{"formula": "rhombohedral WRuNiSi3(11-20) slab", "sg": "R3m", "case": "5.8 Å thick film", "xc": "DFT (PBEsol)", "γ_surf [J m⁻²]": 2.1}